First-principles data

At the TASK level, an O vacancy near the interface of amorphous Al2O3 on β-Ga2O3(-201) (3.4 Å into the amorphous Al2O3 from interface 2, at a site bonded to 3 Al) (remark: one site in one model; shallow levels aren't counted; a nearby site is lower; a lower state of another sort isn't counted; a lower structure may be missing) shows a stable charge with the Fermi level at the VBM of β-Ga2O3 of 2 e and a stable charge with the Fermi level at the CBM of β-Ga2O3 of 0.00 e.